| crystal | symmetry | case | measured | method | result |
|---|---|---|---|---|---|
| Rb2SnH6 | Fm-3m, #225 | - | - | r2SCAN+SOC | calculated Eg^dir 2.249 eV |
| AlBN2 | Cm, #8 | biaxial ε∥ = +1%, (010) plane | - | HSE12 | calculated Eg^dir 4.354 eV |
| BeZn4S4Se | Imm2, #44 | - | - | HISS+SOC | calculated Eg^dir 3.789 eV |
| zinc orthotitanate | C2/m, #12 | in the unit cell of Zn2HfO4 | unstrained Zn2TiO4 (cubic inverse spinel, Fd-3m): optical gap = 3.56 eV (direct Tauc plot, phase assigned within multiphase powder, diffuse reflectance Tauc plot) | SCAN+rVV10 | calculated Eg^dir 2.534 eV |
| MgGaAlSeS2Te | P1, #1 | - | - | DFT-r2SCAN | calculated Eg^dir 2.618 eV |
| RbLiMgSe2 | I-4m2, #119 | - | - | DFT-HSE06 | calculated Eg^dir 3.643 eV |
| AgBiSBr2 | Cmcm, #63 | - | - | DFT-HSE06 | calculated Eg^dir 1.340 eV |
| KNaAu2Se2 | Amm2 | - | - | DD-r2SCANH | calculated Eg^dir 3.530 eV |
| RbLiCd3O4 | Cm, #8 | -0.5% strain applied along the [010] axis | - | DFT-HSE06 | calculated Eg^dir 2.093 eV; E_strained − E_unstrained 0.084 meV/atom; axial stress under uniaxial loading (tensile positive) -0.385 GPa |
| EuMnSbF | Pmmn, #59 | pressurized to 3 GPa | - | SOGGA11-X | calculated Eg^dir 2.795 eV; max. atomic spin moment ms 6.752 Bohr magnetons |
| ordered ScAsS0.5Te2.5 | R3m, #160 | - | - | rVV10 | calculated Eg^dir 0.824 eV |
| InGaPSb | Pmm2 | +3% uniaxial strain along [100], other dimensions held | - | DFT-HSE06 | calculated Eg^dir 0.511 eV; E_strained − E_unstrained 7.876 meV/atom; axial stress under uniaxial loading (tensile positive) 3.022 GPa |